- In5Al3Sb8 (Amm2), Sn substituting for Sb (site 4 of 6), 1 in 16: DFT (PBEsol) substitution energy E$_{sub}$ 0.75 eV
- delafossite ScCuO$_2$ (R-3m), tantalum on the scandium site, site fraction 1/7: r2SCAN meta-GGA substitution energy E$_{sub}$ 4.86 eV
- Y$_5$S$_7$ (C2/m), bromine on the sulfur site (site 2 of 4), site fraction 1/21: r2SCAN+rVV10 substitution energy E$_{sub}$ 1.07 eV
- Ti5Se4 (I4/m), Te substituting for Se, 1 in 12: r2SCAN meta-GGA substitution energy E$_{sub}$ 1.08 eV
- NiGaSn (F-43m), indium on the gallium site, site fraction 1/8: DFT (PBEsol) substitution energy E$_{sub}$ 0.36 eV
- Ca2Ir4Ga3Al (P-4m2), In substituting for Ga (4-fold site), 1 in 12: HSE06 hybrid DFT substitution energy E$_{sub}$ 0.82 eV
- CaCrNiAs$_2$ (I-4m2), copper on the chromium site, site fraction 1/5: DFT (PBEsol) substitution energy E$_{sub}$ 0.07 eV
- Sc$_3$Te$_2$S$_2$ (P-1), selenium on the sulfur site, site fraction 1/10: DFT (PBEsol) substitution energy E$_{sub}$ 0.48 eV